Calculated properties

r2SCAN+rVV10 run on GeRb₂Te₄Zn in I4̄2m finished: formation energy = -0.72 eV/atom
r2SCAN run on Fe7Ga6 in R-3m finished: formation energy = -0.08 eV/atom
optB86b-vdW run on BaTe₂Tl₂ in R3̄m finished: formation energy = -0.89 eV/atom
r2SCAN run on In₂NSr₄ in I4₁/amd finished: formation energy = -0.65 eV/atom
r2SCAN+rVV10 run on O₄Pb₂Pt in Pbam finished: formation energy = -1.05 eV/atom
r2SCAN run on Al₁₂EuO₁₉ in P6₃mc finished: formation energy = -3.31 eV/atom
r2SCAN run on antiperovskite Nd3InN in Pm-3m finished: formation energy = -1.04 eV/atom
r2SCAN run on BaCu₂Sb₂ in P4/nmm finished: formation energy = -0.55 eV/atom
r2SCAN+U run on Fe₂O₁₁Te₄ in P2₁/c finished: formation energy = -1.32 eV/atom
r2SCAN run on LaPd3S4 in Pm-3n finished: formation energy = -1.12 eV/atom
optB88-vdW run on tetradymite-type Bi2Te2Se in R-3m finished: formation energy = -0.30 eV/atom; vs measured: formation enthalpy -112 kJ/mol
r2SCAN+U run on AsBa₇O₄₈W₁₆ in P1 finished: formation energy = -2.35 eV/atom